Na on Ir's site in IrO2 (P42/mnm) (rich limits set by the pure elements or spontaneous vacancies, ignoring other compounds) was studied in r²SCAN (remark: not checked against measurements), where its solution energy of Na under Ir-rich conditions, relative to bulk Na equals 0.18 eV and its solution energy of Na under O-rich conditions, relative to bulk Na equals -2.68 eV. Within optB86b-vdW on r2SCAN geometries, a Cu substitutional on Ir in IrSi (Pnma, #62) (remark: not checked against measurements) is found to have a defect formation energy of dissolved Cu, chemical potentials fixed by bulk Cu and bulk Ir of 0.66 eV.